{"compound": "Cu2VTe2S2", "space_group": "Cmm2", "method": "optB88-vdW", "DOS within ~0.4 eV of EF [states/eV per atom]": 0.494}
{"compound": "Nb2PtNi", "space_group": "P4/mmm", "method": "HSEsol+SOC", "remark": "doubtful", "average Fermi velocity [10⁵ m/s]": 5.583}
{"compound": "V6MoRh", "space_group": "Cmmm", "method": "r2SCAN+SOC", "cell volume per atom [Å3/atom]": 13.5}
{"compound": "BaRuAsO6", "space_group": "P312", "method": "BLYP", "remark": "not the ground state", "cell volume per atom [Å3/atom]": 15.6}
{"compound": "BaMgAg", "space_group": "P-6m2", "method": "SG4", "DOS within ~0.2 eV of EF [states/eV per atom]": 0.677, "average Fermi velocity [10⁵ m/s]": 5.150, "isotropically averaged Drude plasma energy [eV]": 4.225, "in-plane Drude plasma frequency [eV]": 4.626, "c-axis Drude plasma frequency [eV]": 3.279, "⟨ρλ⟩ (orientational average) [10⁻¹⁶ Ω m²]": 17.02}
{"compound": "Be3ZnSe4", "space_group": "P-43m", "system": "+1% biaxial strain in the (110) plane", "method": "r²SCAN", "cell volume per atom [Å3/atom]": 18.8}
{"compound": "GeSc2Te4", "space_group": "R-3m", "system": "+1.5% biaxial strain in the (0001) plane", "method": "LDA", "cell volume per atom [Å3/atom]": 27.7}
{"compound": "LaIrZn", "space_group": "P-6m2", "system": "uniaxially strained by +2.4% along [1-100]", "method": "PBEsol", "DOS within ~0.2 eV of EF [states/eV per atom]": 0.485, "average Fermi velocity [10⁵ m/s]": 4.103, "uniaxial stress (tension positive) [GPa]": -0.352}
{"compound": "ScNi2P2", "space_group": "I4/mmm", "method": "PET-OMat-S (machine-learned potential)", "Hill-averaged shear modulus GH [GPa]": 66.65, "modulus of elasticity (Hill average) [GPa]": 175.2, "elastic stiffness c11 [GPa]": 252.6, "elastic stiffness c12 [GPa]": 71.65, "elastic stiffness c13 [GPa]": 128.4, "elastic stiffness c33 [GPa]": 270.5}
{"compound": "CsAuMgTe2", "space_group": "Cmme", "method": "rSCAN", "theoretical electronic band gap [eV]": 2.47}
{"compound": "V3Mo3Sn2", "space_group": "R32", "method": "r²SCAN", "electrical resistivity at 300 K [uOhm cm]": 59.7}
{"compound": "Ta2VC", "space_group": "P63/mmc", "system": "on the lattice of Ta2AlC", "method": "PBEsol", "avg. NN distance rNN [Å]": 2.343, "average V-site bond length (12 nearest neighbors) [Å]": 2.937}